First-principles data

According to DFT (r2SCAN), SrAu4In4 (P42/nmc) has a V_zz(Au) of -12.7 ×10²¹ V/m² and an EFG asymmetry parameter η at the Au site of 0.32.
At the r2SCAN+rVV10 level, AuSn2Te (R3m) shows a V_zz(Au) of -7.46 ×10²¹ V/m², an EFG asymmetry parameter η at the Au site of 0.00, a magnitude of e²qQ/h at the Au site of 98.6 MHz and a highest Au NQR frequency of 49.3 MHz.